Computed values

1. Ni at the Σ11 (332)[11̄0] symmetric tilt grain boundary of fcc Cu, solute on the Cu site 2.7 Å away from the interface plane, boundary area of 1.20 nm² per solute atom: r2SCAN meta-GGA (remark: this method missed its lab check) dopant or impurity segregation energy, bulk Cu substitutional site as zero (negative if trapped) 0.00 eV